According to HSE06 ΔSCF on r2SCAN+rVV10 geometries, a surface Hf atom (bonded to 4 F and 4 O; 2.3 Å below the adsorbate-free surface's top heavy atom; one of 4 alike) beside intact adsorbed NMe3 on monoclinic HfO2(-111) fluorinated to 18.3 F atoms/nm² (at a coverage of 0.76/nm²) (remark: its lab check passed, but had no case like this; the surface is metastable, as it has a lower form; a bond of the surface opens; less sure for a transition metal in a compound) has a binding energy offset of the hafnium 4f7/2 photoemission peak from the substrate's own peak of 1.01 eV.